DFT results

Task: estimate the PBEsol result for a 3-atom Rh cluster on θ-TaN(0001) terminated by one monolayer of NH in the next N positions (lowest-energy isomer identified, without surface reaction) (remark: the same calculation in r2SCAN+rVV10 missed its lab check; a much lower form counts as reacted only by a slightly stretched bond; the intact adatom is only metastable; rests on an intact structure that is metastable against reacting with the surface; an idealized termination).
Answer: dissociation energy for loss of one atom as an isolated adatom 4.46 eV

Task: estimate the r2SCAN+rVV10 result for Nb_3 on unpassivated Ge(100) p(2×2) (buckled-dimer reconstruction) (lowest-energy isomer identified, without surface reaction) (remark: this method missed its lab check; may include a change of the surface itself; an atom lies within the surface; rests on an intact structure that is metastable against reacting with the surface; the flat form isn't level).
Answer: dissociation energy for loss of one atom as an isolated adatom 0.57 eV

Q: What does PBEsol give for a 4-atom Fe cluster on bare RuO2(110) (lowest form found, unreacted with the surface) (remark: the same calculation in r2SCAN+rVV10 missed its lab check; rests on an intact structure that is metastable against reacting with the surface; the slab's magnetism may be an artefact)?
A: The dissociation energy for loss of one atom as an isolated adatom is 0.74 eV.

Task: estimate the PBEsol result for 4-atom Sn cluster on CH3-covered Si(111) with full coverage of one CH3 on each top-layer Si atom (lowest-energy isomer identified, without surface reaction) (remark: the same calculation in r2SCAN+rVV10 missed its lab check; may include a change of the surface itself).
Answer: dissociation energy for loss of one atom as an isolated adatom 3.55 eV